crystal	symmetry	system	theory	remark	result
MgS	R3m	-	DFT (r2SCAN)	signs depend on the cell's orientation	piezoelectric modulus d$_{15}$ -9.1 pC/N; piezoelectric modulus d$_{22}$ 1.3 pC/N; piezoelectric modulus d$_{31}$ -4.4 pC/N; piezoelectric modulus d$_{33}$ 9.3 pC/N
defect chalcopyrite HgAl$_2$Se$_4$	-	at 300 K	DFT (r2SCAN)	-	cubic anharmonic force as a percentage of the harmonic force at classical thermal displacements 19; percentage share of four-phonon interactions in the scattering of heat-conducting phonons 15; percentage of κ$_{lat}$ carried by phonon coherences 3
high-temperature monoclinic BiPO$_4$	-	-	DFT (r2SCAN)	-	frequency of the strongest IR mode 956 cm⁻¹; highest infrared intensity among the vibrational modes 1404 km/mol; sum of IR intensities 6016 km/mol; highest polar LO phonon frequency 1164 cm⁻¹
trigonal WSeS	P-3m1	-	r²SCAN + spin-orbit coupling	The undoped crystal's own electrons and holes change the coefficient by 10 μV/K or more up to 10¹⁸ per cm³ at 900 K, and the second set's often at heavier doping and lower temperature too. Those values hang on the gap, and on giving electrons and holes the same relaxation time. r2SCAN usually makes a gap too narrow. HSE06 gives these bands a gap of 1.33 eV	undoped thermopower at 600 K with ∇T along a -101 μV K⁻¹; undoped thermopower at 900 K with ∇T along a -77 μV K⁻¹; Seebeck coefficient along c at zero doping and T = 600 K -560 μV K⁻¹; Seebeck coefficient along c at zero doping and T = 900 K -464 μV K⁻¹
CeHf3O8	P-1	-	DFT (r2SCAN)	-	phonon-induced slope of E$_g$(T) at room temperature without thermal expansion -0.44 meV/K; constant-volume zero-point band-gap renormalisation -1021 meV; constant-volume vibrational band-gap renormalisation at room temperature -1087 meV
tetragonal TiAu$_4$	I4/m	at 300 K	DFT (r2SCAN)	-	frequency at 50% cumulative lattice thermal conductivity 45 cm⁻¹; frequency at 90% cumulative lattice thermal conductivity 102 cm⁻¹
orthorhombic SrMg$_2$Pd	Cmcm	-	DFT (r2SCAN)	-	plasma frequency along the a axis 4.5 eV; b-axis plasma energy 3.5 eV; ω$_p$ (E ∥ c) 5.4 eV
SrLaAgSe3	Cmcm	-	r²SCAN+rVV10	has imaginary modes	phonon ω$_{min}$ (imaginary modes negative) -23 cm⁻¹; highest lattice vibrational frequency 201 cm⁻¹; highest zone-center longitudinal optical phonon frequency 201 cm⁻¹
trigonal ordered MgTe$_{0.8}$S$_{0.2}$	P3m1	-	r²SCAN+rVV10 and r²SCAN	-	maximum squared thickness-shear coupling factor 5.2 %; highest transverse thin-film piezoelectric coefficient e$_{31}$,f 0.32 C/m2; (e$_{31}$,f²/ε)_max 1.4 GPa
cubic LaRhTe	F-43m	-	r²SCAN+rVV10 and r²SCAN	-	maximum squared thickness-shear coupling factor 0.5 %; highest transverse thin-film piezoelectric coefficient e$_{31}$,f 0.24 C/m2; (e$_{31}$,f²/ε)_max 0.29 GPa
BCl2CsO3Zn2	R32	-	DFT (r2SCAN)	-	specific isochoric heat capacity c$_v$ at T = 298 K 0.442 J g⁻¹ K⁻¹
perovskite LuCrO$_3$	-	-	r²SCAN+U and HSE06	-	frequency of the strongest IR mode 487 cm⁻¹; highest infrared intensity among the vibrational modes 596 km/mol; sum of IR intensities 4239 km/mol; highest polar LO phonon frequency 735 cm⁻¹
trigonal LiYCu$_2$P$_2$	P-3m1	electron transport	HSE06 + spin-orbit coupling	-	thermopower at room temperature for a doping level of 1e+18 cm⁻³ -13 μV K⁻¹; thermopower at room temperature for a doping level of 1e+19 cm⁻³ -13 μV K⁻¹; thermopower at room temperature for a doping level of 1e+20 cm⁻³ -15 μV K⁻¹; thermopower at room temperature for a doping level of 1e+21 cm⁻³ -17 μV K⁻¹
K2PbO3	Pnma	-	DFT (r2SCAN)	-	O rms displacement from equilibrium along a, ⟨u_a²⟩^(1/2), at 298 K 0.115 Å; b-axis RMS displacement of O at 298 K 0.122 Å; rms displacement of O along c at 298 K 0.144 Å
triclinic FeV(P$_2$O$_7$)$_2$	P1	-	r²SCAN+U and HSE06	signs depend on the cell's orientation	piezoelectric modulus d$_{21}$ -0.5 pC/N; piezoelectric modulus d$_{22}$ -0.1 pC/N; piezoelectric modulus d$_{23}$ 0.0 pC/N; piezoelectric modulus d$_{24}$ -2.5 pC/N; piezoelectric modulus d$_{25}$ 0.5 pC/N; piezoelectric modulus d$_{26}$ 1.3 pC/N
orthorhombic BaGd$_2$Te$_4$	Pnma	at 600 K	r²SCAN+rVV10	-	intragranular κ$_{lat}$ along the a axis (grain size 100 nm) 0.47 W m-1 K-1; intragrain lattice thermal conductivity along b for a grain size of 100 nm 1.0 W m-1 K-1; c-axis κ$_{ph}$ within one 100 nm crystallite 0.57 W m-1 K-1
tetragonal MgGa$_2$Se$_4$	I-4	-	r²SCAN+rVV10	-	formation energy -0.93 eV atom⁻¹
trigonal WMoSe$_3$S	P3m1	at 300 K	r²SCAN+rVV10	-	κ$_{lat}$ (a axis) 68 W m-1 K-1; lattice thermal conductivity along the b axis 68 W m-1 K-1; lattice thermal conductivity along the c axis 1.3 W m-1 K-1
Ba2MgSbAs	Cmc21	holes	HSE06 + spin-orbit coupling	-	thermopower at room temperature for a doping level of 1e+18 cm⁻³ 436 μV K⁻¹; thermopower at room temperature for a doping level of 1e+19 cm⁻³ 251 μV K⁻¹; thermopower at room temperature for a doping level of 1e+20 cm⁻³ 111 μV K⁻¹; thermopower at room temperature for a doping level of 1e+21 cm⁻³ 27 μV K⁻¹
tetragonal BaHfN$_2$	P4/nmm	-	DFT (r2SCAN)	without LO-TO splitting	highest optical phonon frequency at Γ 717 cm⁻¹
monoclinic Pd$_2$P$_2$O$_7$	C2/c	valence-band holes	r²SCAN + spin-orbit coupling	The undoped crystal's own electrons and holes change the coefficient by 10 μV/K or more up to 10¹⁹ per cm³ at 900 K, and the second set's often at heavier doping and lower temperature too. Those values, of which some even have their sign reversed, hang on the gap, and on giving electrons and holes the same relaxation time. r2SCAN usually makes a gap too narrow. HSE06 gives these bands a gap of 2.85 eV; The holes are so heavy that they may hop rather than move in bands, which the calculation assumes	thermopower at 600 K for a doping level of 1e+18 cm⁻³ 818 μV K⁻¹; thermopower at 600 K for a doping level of 1e+19 cm⁻³ 628 μV K⁻¹; thermopower at 600 K for a doping level of 1e+20 cm⁻³ 429 μV K⁻¹; thermopower at 600 K for a doping level of 1e+21 cm⁻³ 228 μV K⁻¹
monoclinic Sc$_2$Se$_2$S	C2/m	-	r²SCAN + spin-orbit coupling	The undoped crystal's own electrons and holes change the coefficient by 10 μV/K or more up to 10¹⁸ per cm³ at 900 K, and the second set's often at heavier doping and lower temperature too. Those values hang on the gap, and on giving electrons and holes the same relaxation time. r2SCAN usually makes a gap too narrow. HSE06 gives these bands a gap of 1.41 eV	σ/τ (undoped, 600 K) 0.00097 ×10¹⁸ per Ω m s; σ/τ (undoped, 900 K) 0.034 ×10¹⁸ per Ω m s
monoclinic MgP$_2$O$_6$	C2/c	-	DFT (r2SCAN)	-	O rms displacement from equilibrium along a, ⟨u_a²⟩^(1/2), at 298 K 0.095 Å; b-axis RMS displacement of O at 298 K 0.099 Å; rms displacement of O along c at 298 K 0.096 Å
La2PtO4	Cmce	electrons	HSE06 + spin-orbit coupling	-	thermopower at 900 K for a doping level of 1e+18 cm⁻³ -662 μV K⁻¹; thermopower at 900 K for a doping level of 1e+19 cm⁻³ -463 μV K⁻¹; thermopower at 900 K for a doping level of 1e+20 cm⁻³ -265 μV K⁻¹; thermopower at 900 K for a doping level of 1e+21 cm⁻³ -79 μV K⁻¹